Q: What does r2SCAN+rVV10 give for Ra2CuO2Br [R-3m, #166]?
A: The electron density-of-states effective mass is 0.51 m0, the effective conduction band density of states (300 K) is 9.3e+18 per cm³, the gap to the next-higher conduction band is 1.35 eV, the hole effective mass is 10 m0, the hole DOS mass mdh is 18 m0 and the effective density of states for holes at room temperature is 1.9e+21 per cm³.

Q: What does r2SCAN+U give for NaUVO5 [C2/c, #15]?
A: The electron density-of-states effective mass is 3.5 m0, the effective conduction band density of states (300 K) is 1.7e+20 per cm³, the energy distance to the next-lowest conduction band with the same spin orientation is 0.06 eV, the E_CBM(opposite spin) − E_CBM is 0.56 eV, the hole effective mass is 11 m0 and the hole DOS mass mdh is 11 m0.